Simulation summary

[HSE] HfSiO4 (I41/amd), Al on Si's site next to B on Si's site (remark: the host may rearrange around Al_Si–B_Si(+1); Al_Si–B_Si can rearrange into a lower defect): (+/0) level relative to the valence band maximum = 0.45 eV, (+/0) level's depth below the conduction band minimum = 6.79 eV